Calculated properties

With PBEsol, we obtain for CSi3 in #12 (ε_biax = +1.5% in the (001) plane, all other strains zero) a D(E) averaged from about 0.2 eV below to about 0.2 eV above E_F of 0.264 states/eV per atom.
Calculations on YNbO4 in Cmc21 with PBEsol (remark: doubtful) yield a hole effective mass (harmonic mean over directions) of 2.128 mₑ.
With HLE16, we obtain for NaH3N3C3O3Cl in #160 (biaxially strained by -0.75% in the (0001) plane) a mean electronic dielectric constant ε_∞ of 2.093, a n_avg (long-wavelength limit, mean over directions) of 1.447 and a double refraction (n_e − n_o) of -0.239.
Calculations on GeSnSSe in R-3m with PBEsol yield an average volume per atom of 23 Å³/atom.